Computed values

1. CHf2N2Ta (I4mm), on the lattice of Hf2ZrCN2: WC mean density of states in a window of roughly ±0.2 eV centred on EF 0.286 states/eV per atom
2. Au5Ta (C2/m), at 9 GPa: r2SCAN mean density of states in a window of roughly ±0.2 eV centred on EF 0.407 states/eV per atom
3. FMnSe (P3m1): rVV10 mean density of states in a window of roughly ±0.2 eV centred on EF 0.375 states/eV per atom, average electron speed at the Fermi level 2.817 10⁵ m/s, electron spin polarization in an energy window around EF 99.74 %, G_VRH 9.90 GPa, Young's modulus E in the Hill approximation 27.27 GPa, single-crystal elastic constant C11 83.84 GPa
4. AuBiAs (P3m1): PBEsol mean density of states in a window of roughly ±0.2 eV centred on EF 0.488 states/eV per atom, average electron speed at the Fermi level 8.648 10⁵ m/s
5. CoNiZr4 (I422): WC mean density of states in a window of roughly ±0.2 eV centred on EF 1.214 states/eV per atom
6. BaGaNi (P63/mmc): HSE06 mean density of states in a window of roughly ±0.2 eV centred on EF 0.788 states/eV per atom
7. AgCu (P63/mmc): BEEF-vdW mean density of states in a window of roughly ±0.2 eV centred on EF 0.289 states/eV per atom, average electron speed at the Fermi level 8.565 10⁵ m/s
8. Cl5K2OW (I4mm), on the lattice of Rb2WOCl5: v2-sregTM mean density of states in a window of roughly ±0.2 eV centred on EF 0.444 states/eV per atom
9. Ag2Cu (P63/mmc), on the lattice of Pt2Cu: r2SCAN mean density of states in a window of roughly ±0.2 eV centred on EF 0.249 states/eV per atom, direction-averaged Drude plasma frequency 9.167 eV, in-plane Drude plasma frequency 9.223 eV, intraband plasma energy for polarisation parallel to the c axis 9.054 eV, directionally averaged resistivity–mean free path product 7.932 10⁻¹⁶ Ω m², (ρλ)_ab 7.730 10⁻¹⁶ Ω m²
10. BaCaMg (I4mm), -1% biaxial strain in the (110) plane: WC (remark: doubtful: it relaxed to a cell whose proportions differ from the given one's by over 8%) mean density of states in a window of roughly ±0.2 eV centred on EF 0.904 states/eV per atom, average electron speed at the Fermi level 3.704 10⁵ m/s, strain energy Es 1.315 meV atom⁻¹, mean biaxial stress (tension positive) -0.503 GPa
11. CMo3NTi (Imm2): PBEsol mean density of states in a window of roughly ±0.2 eV centred on EF 0.487 states/eV per atom, G_VRH 152.2 GPa, Young's modulus E in the Hill approximation 383.9 GPa, direction-averaged Drude plasma frequency 4.060 eV, directionally averaged resistivity–mean free path product 12.24 10⁻¹⁶ Ω m², isotropic Poisson ratio (VRH) 0.261
12. Ag3Pd5 (Cmmm), +1.6% uniaxial strain along [010], other dimensions held: WC mean density of states in a window of roughly ±0.2 eV centred on EF 0.848 states/eV per atom